{"formula": "Co3Rh", "sg": "No. 123", "case": "(110) facet, 3.6 Å film", "xc": "MACE-MPA-0 (machine-learned potential)", "surface energy [J/m²]": 2.37}
{"formula": "C54 TiGe2", "case": "(001) facet, 8.7 Å film", "xc": "r²SCAN+rVV10", "calculated band gap [eV]": 0.00, "experimental value": "bulk TiGe2 (Fddd): band gap 0 eV (metallic, no gap)"}
{"formula": "ordered Hf0.5Zr2Ti0.5Si2", "sg": "No. 83", "case": "neutral Zr monovacancy (V_{Zr}), 30-atom cell", "xc": "SCAN+rVV10", "density of states within about 0.4 eV of the Fermi level [states/eV per atom]": 0.738}
{"formula": "Pd6MnMg", "sg": "No. 107", "case": "(100) facet, 5.8 Å film", "xc": "r2SCAN", "magnetic moment [μB per atom]": 0.65}
{"formula": "V2B3", "sg": "No. 63", "xc": "PBEsol", "formation energy [eV per atom]": -0.84, "experimental value": "formation enthalpy -82.5 kcal/mol (298 K)"}
{"formula": "AlRuBa2O6", "sg": "No. 166", "case": "neutral Al monovacancy (V_{Al}) (site 2 of 2), 40-atom cell, from the pure elements", "xc": "MACE-MPA-0 (machine-learned potential)", "remark": "not the ground state", "formation energy [eV]": 7.05}
{"formula": "MnNa2TeO6", "sg": "No. 146", "case": "Fe-on-Mn substitution (Fe_{Mn}), 1 in 4", "xc": "r2SCAN", "lattice constant a [Å]": 5.124, "lattice constant c [Å]": 15.83, "mean distance from the doped site to its 6 nearest neighbours [Å]": 1.951, "change in volume per atom [%]": 0.473}
{"formula": "foordite Nb2SnO6", "case": "Ta-on-Nb substitution (Ta_{Nb}), 1 in 8", "xc": "r²SCAN+SOC", "remark": "doubtful: it includes the strain energy of another functional's geometry", "substitution energy [eV]": -0.68}
{"formula": "Ga8Pt6Ge", "sg": "No. 148", "case": "(10-11) facet, 11.8 Å film", "xc": "PBEsol", "density of states within about 0.2 eV of the Fermi level [states/eV per atom]": 0.336}
{"formula": "AuMgBa", "sg": "No. 189", "case": "(10-10) facet, 14.0 Å film", "xc": "MACE-MPA-0 (machine-learned potential)", "surface energy [J/m²]": 0.41}
{"formula": "ZnAg4Sc5", "sg": "No. 123", "case": "(110) facet, 4.8 Å film", "xc": "r²SCAN+D3(BJ)", "work function [eV]": 3.67}
{"formula": "Sn3TiSr", "sg": "No. 194", "case": "Nb-on-Ti substitution (Nb_{Ti}), 1 in 6", "xc": "MS-B86bl", "remark": "doubtful: it includes the strain energy of another functional's geometry", "substitution energy [eV]": 0.38}
{"formula": "PtK2RbO4", "sg": "No. 119", "case": "(100) facet, 9.5 Å film", "xc": "WC", "remark": "doubtful: it includes the strain energy of another functional's geometry", "surface energy [J/m²]": 0.57}
{"formula": "InGa3Al4P8", "sg": "R3m", "case": "Zn substituting for Al (site 2 of 4), 1 in 12", "xc": "PBEsol", "calculated widest gap near the Fermi level [eV]": 1.090, "calculated gap between filled and empty levels [eV]": 0.000}
{"formula": "W4MoTa3B4", "sg": "No. 38", "xc": "PET-OMat-S (machine-learned potential)", "shear modulus (Hill average) [GPa]": 161.0, "Young's modulus (Hill average) [GPa]": 405.9, "highest zone-centre vibration of the computed cell [cm⁻¹]": 577.6, "energy of mixing from TaWB and MoWB in the P4/mbm structure [meV/atom]": 2.512, "Poisson's ratio (Hill average)": 0.260, "longitudinal speed of sound in a polycrystal [km/s]": 5.726}
{"formula": "Ca4O3F2", "sg": "No. 12", "case": "S-on-O substitution (S_{O}) (6-fold site), 1 in 9", "xc": "LDA", "remark": "doubtful: it includes the strain energy of another functional's geometry", "substitution energy [eV]": 3.17}
{"formula": "ordered Cd0.6Zn0.4S0.6Te0.4", "sg": "No. 8", "case": "Hg-on-Cd substitution (Hg_{Cd}) (site 3 of 3), 1 in 9", "xc": "HSE06", "remark": "doubtful: it includes the strain energy of another functional's geometry", "substitution energy [eV]": 0.94}
{"formula": "ordered ScSe0.5S0.5", "sg": "No. 194", "case": "(11-20) facet, 7.3 Å film", "xc": "r2SCAN", "work function [eV]": 3.10}
{"formula": "MoV2Se6", "sg": "No. 12", "case": "isolated sheet, 1 layer", "xc": "PBEsol+DMFT", "largest lasting moment of a d shell in the paramagnet [μB]": 0.185, "largest instantaneous moment of a d shell [μB]": 1.819}
{"formula": "Al2Nb3C", "sg": "No. 213", "case": "Cr-on-Nb substitution (Cr_{Nb}), 8.33% Cr", "xc": "PBEsol0", "remark": "doubtful: the moment doesn't fit the electron count, so bands are partly filled on this k-mesh", "calculated gap between filled and empty levels [eV]": 0.000, "net spin moment of the cell [μB]": 1.25, "largest spin moment on one atom [μB]": 2.859}
{"formula": "Au2Nb", "sg": "No. 191", "xc": "PBEsol+SOC", "density of states within about 0.4 eV of the Fermi level [states/eV per atom]": 0.384}
{"formula": "CaLa2Pd", "sg": "Pnma", "case": "(110) surface, 9.0 Å film", "xc": "HSE06", "density of states within about 0.2 eV of the Fermi level [states/eV per atom]": 0.963}
{"formula": "Co3Fe4", "sg": "No. 166", "case": "(10-11) facet, 10.1 Å film", "xc": "PBEsol", "work function [eV]": 4.24}
{"formula": "Cu2NiMn", "sg": "No. 139", "xc": "PBEsol", "density of states within about 0.4 eV of the Fermi level [states/eV per atom]": 0.488, "spin polarisation near the Fermi level [%]": -3.96, "largest spin moment on one atom [μB]": 3.417}